DFT results

Crystal  Space group  Method  Result
Na2MgMn2P2F2  P-3m1  r²SCAN  calculated direct gap Eg^dir 1.46 eV
W2O5I2  C2/c  r²SCANh  calculated direct gap Eg^dir 1.09 eV; bandgap calculated with spin–orbit coupling (SOC) 0.83 eV; energy relative to competing phases 14 meV/atom